1. InN6Sc3Y2 in C2, neutral V_{Sc} (site 2 of 3), 36-atom supercell: PBEsol+SOC (remark: doubtful: the moment doesn't fit the electron count, so bands are partly filled on this k-mesh) cell spin magnetic moment 2.171 μ_B, largest local spin magnetic moment μ_spin 0.242 μ_B, magnitude of the largest atomic orbital magnetic moment 0.002 μ_B
2. BaLi2Nb2O7 in I4/mmm, neutral Li_{Nb}, 24-atom supercell: r2SCAN (remark: doubtful) cell spin magnetic moment 4 μ_B, largest local spin magnetic moment μ_spin 0.840 μ_B
3. γ-GaSe in R3m, Ru substituting for Ga (site 2 of 2), 1 in 14: MS-PBEl cell spin magnetic moment 1 μ_B, largest local spin magnetic moment μ_spin 0.613 μ_B
4. B2Ba2MgS6 in C2/m, neutral V_{B}, 33-atom supercell: r2SCAN cell spin magnetic moment 1 μ_B, largest local spin magnetic moment μ_spin 0.215 μ_B